Simulation summary

BiTiF6 in R-3, +1.5% uniaxial strain along [0001], other dimensions held by PBEsol => density of states within about 0.2 eV of the Fermi level 0.856 states/eV per atom, spin polarisation near the Fermi level 99.99 %, largest spin moment on one atom 0.858 μB, energy relative to the unstrained cell -0.018 meV/atom, uniaxial stress, positive in tension 0.592 GPa
K2Ge2Se5 in P21/c by r²SCAN+rVV10 => formation energy -0.79 eV per atom